## C-type Y2O3, Si on the Y site (Si_Y), Y site with 6 O ligands, mean bond length 2.28 Å, net spin moment 0 μB when the charge is -1 and 1 μB when it is -2, metastable geometry at charge -1
DD-r2SCAN results
remark: it has rearranged away from the named sites; the host also self-traps holes; such values missed their lab check
classical (Franck-Condon) emission energy for radiative hole capture at charge -2: 4.40 eV
vertical photoionisation energy for hole release from charge state -1: 6.60 eV

## amorphous-phase Hf2Si2O5N2, reaction Si-N + HBr → Si-Br + H-N of one molecule with one Si-N bond, one 1.78 Å bond picked for low TS energy, with 2 O and 2 N on the attacked Si and 1 Si and 3 Hf on the leaving N, whose other bonds make 98°, 112° and 136° with the reacting bond
rev-vdW-DF2 on r2SCAN+rVV10 geometries results
remark: the same calculation in r2SCAN+rVV10 missed its lab check on reaction energies; a learned potential made the glass; other bonds change too; the search is unsure in glasses with a metal
net reaction energy E_rxn (reference: molecule in vacuum and empty glass matrix, negative values favorable): 0.48 eV

## bare Al(111), O atom (bonded to C, and to Al of the surface) of intact adsorbed hexafluoroacetylacetone (enol), coverage 0.91 per nm²
r2SCAN ΔSCF on r2SCAN+rVV10 geometries results
remark: not checked against measurements
core-level O 1s binding-energy shift (relative to O bonded to C in gaseous Hhfac, after adding the adsorbate-free surface's work function): -3.23 eV
initial-state part of the O 1s shift (relative to O bonded to C in gaseous Hhfac, after adding the adsorbate-free surface's work function): -1.00 eV
final-state (screening) part of the O 1s shift (relative to O bonded to C in gaseous Hhfac, after adding the adsorbate-free surface's work function): -2.23 eV

## beta-Si3N4, defect pair of a H interstitial defect and a Si-on-N antisite defect (H_i–Si_N), N site with 3 Si ligands, mean bond length 1.74 Å, net spin moment 1 μB when the charge is -1 and 0 μB when it is -2, metastable geometry at charge -1
r2SCAN results
remark: one charge is never the lowest (negative U); the pair isn't bound at some charges; such values missed their lab check
structural relaxation energy of the q = -1 state from the atomic positions of the q = -2 state: 1.01 eV
dimensionless Huang–Rhys coupling constant S for the defect relaxing in charge state -1 from its charge -2 geometry: 23
effective phonon frequency ħΩ for charge state -1 in the -1/-2 configuration coordinate diagram: 39 meV
structural relaxation energy of the q = -2 state from the atomic positions of the q = -1 state: 1.39 eV
dimensionless Huang–Rhys coupling constant S for the defect relaxing in charge state -2 from its charge -1 geometry: 26
effective phonon frequency ħΩ for charge state -2 in the -1/-2 configuration coordinate diagram: 48 meV

## H_i in a-In-W-O (In:W = 14:1)
r2SCAN results
remark: a learned potential made the glass; not checked against measurements; the RPA puts such levels lower in energy; single trapped electrons weren't searched, and may be lower in hybrids
sample-to-sample standard deviation of the transition level ε(+1/-1) between the lowest-energy sites of the respective charge states, with only the hydride counted at q = -1: 0.16 eV

## thermal ALD of CuAl2 on Al/Cu-terminated θ-CuAl2(101) from [Cu(Me-amd)]2, then Al(C2H5)3, doses: 10 Pa for 2 s then 100 Pa for 10 s, with 5 s purges, Me-amd: N,N'-dimethylacetamidinate
a mean-field microkinetic model on RPBE//rev-vdW-DF2 (worse than guessing on published processes) results
remark: this model missed its lab check; growth from the precursor alone may be false; the precursor already loosens a ligand as it lands; the model has no sink for the precursor's carbon, so any that stays limits growth; saturation is unsure, as dense layers rebuild the surface; self-limited growth, off the film's composition, with solid AlN favoured; the amount may depend on the film's assumed reach; not yet steady; growth that counts as self-limited may still rise with the dose
net growth per cycle (GPC) of Al at 300 °C: 1.8 atoms/nm²
net growth per cycle (GPC) of Cu at 300 °C: 3.8 atoms/nm²

## Ge(100)-(2×1), with one OH and one H on each dimer, and every OH on the same side of the row, Zr atom (in Cl3Zr; bonded to 3 Cl, and to 2 O of the surface) of reacted ZrCl4 (split into Cl3HOZr (with OH from the slab, on O) and Cl (on Ge)), coverage 0.78 per nm²
r2SCAN+rVV10 results
remark: other products may be lower
length of the shortest zirconium–chlorine bond: 2.37 Å
largest bonded Zr–Cl distance: 2.44 Å
distance from Zr to the nearest surface O atom: 1.92 Å
max. Zr-O bond length (adsorbate-substrate): 2.27 Å
height h above the top non-H atom of the adsorbate-free slab: 1.2 Å

## O-vacancy defect near the interface of an amorphous La2O3 film on amorphous SiO2, layer: amorphous La2O3, distance from interface 2: 0.8 Å, bonded atoms: 3 La + 1 Si
HISS results
remark: one site in one model; shallow levels aren't counted; the defect moves or rebonds away from this site; a nearby site is lower; a lower state of another sort isn't counted; a lower structure may be missing
energetically favored charge state with the Fermi level at the top of the valence band of amorphous La2O3: 2 e
stable charge q with the Fermi energy at the amorphous La2O3 conduction-band edge: 0.00 e

## orthorhombic Ni2Si (space group Pnma), interstitial P diffusion, P on the Si site with that atom kicked out in the ground state, at the highest saddle point for 3D diffusion, where P has 5 Ni and 2 Si neighbors
r2SCAN results
lower P vibrational frequency ħω normal to the jump path in a rigid host lattice: 53 meV
energy ħω of the higher of the two P modes transverse to the diffusion path (frozen lattice): 61 meV

## amorphous-phase GeS2, one Xe atom, most favorable site in one cell, center to nearest glass atom 2.87 Å before insertion, shortest contact after insertion 3.55 Å for Xe–S
rev-vdW-DF2 on r2SCAN+rVV10 geometries results
remark: not checked against measurements; a learned potential made the glass
solution energy E_sol (gas-phase reference, negative = bound): 0.02 eV

## hydroxylated m-HfO2(001) at a bridging OH coverage of 7.6 nm⁻², F atom (bonded to N; one of 3 alike) of intact adsorbed NF3, adsorbate coverage of 0.95 per nm²
r2SCAN ΔSCF on r2SCAN+rVV10 geometries results
remark: its lab check passed, but had no case like this; at best metastable, as a reacted form is lower; less sure, as electrons probably drifted into a level that the hole pulls down
BE(F 1s) relative to E_vac of the surface prior to adsorption (single-line experimental calibration): 693.58 eV

## Zn2SnO4 (P4122), with 3.12% of O replaced by Cl (1.5 × 10^21 cm^-3), neutral dopants in a periodic cell, adjacent to 3 Zn and 1 Sn, pure-host r2SCAN lattice, point group 1 at the site, spin-orbit coupling excluded
TASK on r2SCAN geometries results
remark: the same calculation in HSE06 missed its lab check
Fermi energy measured from the top of the valence band: 4.155 eV
increase in the optical absorption threshold energy: 1.261 eV
m*_opt (electrons): 0.496 m₀
Drude plasma frequency: 2.07 eV

## quartz-type GeO2, Ar interstitial defect (Ar_i), at the energy minimum of the migration path
PBEsol results
remark: not checked against measurements
relaxation volume ΔV_rel of the 0 charge state: 38.7 Å3

## a-InGaO (In:Ga = 1:5), Ga atom (bonded to 5 O; to 4 O without the defect; 3.50 Å from the defect) at interstitial H (charge -1; as H on metal; nearest metals Ga at 1.5 Å, In at 2.2 Å, Ga at 2.7 Å, Ga at 3.1 Å and Ga at 3.2 Å)
r2SCAN results
remark: such values missed their lab check; a learned potential made the glass; usually not the lowest form at this charge
C_Q (e²qQ/h) of ⁷¹Ga: 18.0 MHz
η (EFG): 0.80

## zircon-type HfSiO4, defect pair of Y on the Hf site and P on the Si site (Y_Hf–P_Si), charge -1, spin 1/2, about C1 symmetry, nucleus: O with 1 P at 1.61 Å and 2 Hf at 2.19 to 2.30 Å, 1.61 Å from the atom with the most spin
r2SCAN on HSE06 geometries results
remark: this charge is never the stable one
¹⁷O quadrupole coupling constant: -5.66 MHz
Voronoi spin population of the atom: 0.035 electrons

## rhombohedral Bi2Se3 (space group R-3m), interstitial B
r2SCAN+rVV10 with HSE06 band edges + a hydrogenic model with r2SCAN's band mass results
remark: a lower state may be missing; spin-orbit coupling matters here, and is left out; this method missed its lab check
E(+/0) - E_VBM: 0.81 eV
donor ionization energy (+/0): 0.00 eV